Calculated properties

Tl2C2O4 in P21/c by r²SCAN+rVV10 → ΔHf -1.15 eV/atom
HfZrSeS₅ in Pm by DFT (r2SCAN) → ΔHf -1.36 eV/atom
AgIr₂S₄ in Fd3̄m by DFT (PBEsol) → ΔHf -0.38 eV/atom
Sc₂RuIn in Fm3̄m by DFT (PBE) → ΔHf -0.44 eV/atom